Task: estimate the HISS result for potassium sulphite in P-3m1.
Answer: calculated max. energy gap near E_F 7.062 eV and calculated energy separation between the highest filled and lowest empty states 7.062 eV

Q: What does LDA give for the (0 1 0) facet of Sc2SbBi in Pbcm (d_slab = 7.2 Å)?
A: The density of states within about 0.2 eV of the Fermi energy is 0.192 states/eV per atom.

Q: What does PBEsol give for Hg on the In site (Hg_In) in MnAgIn2Te4 in I-42m (site fraction 1/8)?
A: The lattice parameter a is 6.453 Å, the unit-cell edge length c is 12.59 Å, the ⟨d_NN⟩ (dopant site, 4-fold coordination) is 2.833 Å and the volumetric strain based on volume per atom is -0.466 %.

Q: What does r²SCAN give for the (1 0 0) facet of KNa2VSe4 in I-42m (d_slab = 11.2 Å)?
A: The IP is 5.82 eV.

Q: What does PBE0 give for tungstic oxide in Pm-3m?
A: The calculated max. energy gap near E_F is 2.401 eV and the calculated energy separation between the highest filled and lowest empty states is 2.401 eV.
Experimentally, WO3 (P21/c) has a band gap of 2.6 eV (bulk).

Q: What does r²SCAN give for a (110)-cut slab of SrCaMgP2 (with a thickness of about 8 Å, orientation given in the ordered crystal's own axes)?
A: The calculated energy gap is 1.17 eV.

Task: estimate the HSE06 result for Sr on the K site (Sr_K) in KHgC2N2I in Cmcm (site fraction 1/6).
Answer: calculated max. energy gap near E_F 2.997 eV and calculated energy separation between the highest filled and lowest empty states 0.000 eV

Task: estimate the MS0 result for Ti3Nb13 in Amm2.
Answer: density of states within about 0.4 eV of the Fermi energy 1.476 states/eV per atom

Q: What does HSE06 give for the (1 1 0) facet of MgSc2Co in P4/mmm (d_slab = 8.8 Å)?
A: The density of states within about 0.2 eV of the Fermi energy is 0.311 states/eV per atom and the maximum local spin moment is 1.542 μ_B.

Q: What does HSE06 give for the (1 0 0) facet of PdCuAsO in P4/nmm (d_slab = 7.8 Å)?
A: The density of states within about 0.2 eV of the Fermi energy is 0.159 states/eV per atom.

Task: estimate the PBEsol result for the (1 0 0) facet of Fe2Pt3 in Fdd2 (d_slab = 6.9 Å).
Answer: work function φ 5.31 eV

Task: estimate the r2SCAN-L result for a neutral Y-on-Al antisite (8-fold site) in Y5PdAl4 in P4/mmm (40-atom cell, from the pure elements) (remark: doubtful: it includes the strain energy of another functional's geometry).
Answer: ΔE_f 1.60 eV

Q: What does rVV10 give for a freestanding sheet of SnGeSe4 in C2/c (layer number N = 1)?
A: The cleavage energy is 0.41 J m-2.

Task: estimate the r²SCAN result for Co2WSiGe in Cmcm.
Answer: volume per atom 12.7 A^3/atom

Q: What does LDA (VWN) give for Sc3PdPt2Sn3 in P-62m (remark: doubtful: it includes the strain energy of another functional's geometry)?
A: The formation energy referenced to the P-62m phases of ScPtSn and ScPdSn is -9.286 meV per atom.

Task: estimate the HSE06 result for the (0 0 1) facet of Ti5Co6Cu in Immm (d_slab = 6.0 Å) (remark: doubtful: it includes the strain energy of another functional's geometry).
Answer: surface energy σ 2.55 J m-2

Q: What does MS2 give for Bi substituting for Sn in a sheet of Sn2GeS2Se4 (25% Bi) (remark: doubtful)?
A: The work function φ is 6.01 eV.

Q: What does r2SCAN+D3(BJ)-ATM give for neutral antisite W on the Ti sublattice (W_Ti) in Ta3WTi2C6 in P-1 (24-atom simulation cell, with respect to the elemental phases) (remark: doubtful: it includes the strain energy of another functional's geometry)?
A: The ΔE_f is 2.55 eV.

Q: What does HSE06+D3(BJ) give for a neutral S-site vacancy (V_S) (site 4 of 6) in Ta3WS6Te2 in P1 (24-atom simulation cell, with respect to the elemental phases) (remark: doubtful: it includes the strain energy of another functional's geometry)?
A: The ΔE_f is 3.89 eV.

Q: What does PBEsol give for the (1 0 0) facet of Cs2CaCl2I2 in I4/mmm (d_slab = 10.8 Å)?
A: The IP is 5.48 eV.

Task: estimate the PET-MAD-S 1.6 (machine-learned potential) result for the (1 1 0) facet of zinc blende boron monophosphide in F-43m (d_slab = 9.6 Å).
Answer: surface energy σ 2.14 J m-2

Q: What does r²SCAN give for a neutral Br-site vacancy (V_Br) (4-fold site) in Na3Tl2Br5 in C2/m (30-atom simulation cell)?
A: The mean radial displacement of the defect's first coordination shell (positive outward) is 0.139 Å and the max. displacement of host atoms is 0.439 Å.

Q: What does PBEsol give for V2Se3 in P21/m?
A: The lowest optical phonon frequency at Γ (imaginary shown as negative) is 99.95 cm⁻¹.

Task: estimate the LDA result for a (100)-cut slab of Ta5Ga3 (around 10 angstroms thick, outermost gallium swapped out for indium).
Answer: density of states within about 0.2 eV of the Fermi energy 0.788 states/eV per atom

Task: estimate the HSE06 result for the (100) surface of La2YNi2B2N3 in I4/mmm (7.3 Å film).
Answer: work function φ 2.66 eV

Task: estimate the HSE06 result for K2LiScCl6 in I4/m.
Answer: calculated smallest direct gap 5.509 eV

Q: What does r²SCAN give for the (0 0 1) facet of SrPd4Si2 in P4_2/mnm (d_slab = 5.6 Å)?
A: The work function φ is 3.72 eV.

Task: estimate the r²SCAN result for the (1 0 0) facet of FePt2Ga in I4/mmm (d_slab = 7.8 Å).
Answer: surface energy σ 1.80 J m-2

Task: estimate the PBEsol+SOC result for the (11-20) surface of LiCeCu2P2 in P-3m1 (7.9 Å film).
Answer: density of states within about 0.2 eV of the Fermi energy 1.433 states/eV per atom, maximum local spin moment 0.842 μ_B and maximum on-site orbital magnetic moment (absolute value) 0.698 μ_B

Task: estimate the rev-vdW-DF2 result for As on the Ge site (As_Ge) in HfGe in Fm-3m (site fraction 1/16).
Answer: density of states within about 0.4 eV of the Fermi energy 0.275 states/eV per atom

Task: estimate the HSE06 result for C substituting for N (next to 2 Ru) in La2RuN3 in Immm (1 in 15).
Answer: density of states within about 0.4 eV of the Fermi energy 0.218 states/eV per atom

Task: estimate the r²SCAN result for the (1 0 0) facet of LiRuO3 in Pnma (d_slab = 10.3 Å).
Answer: surface energy σ 1.08 J m-2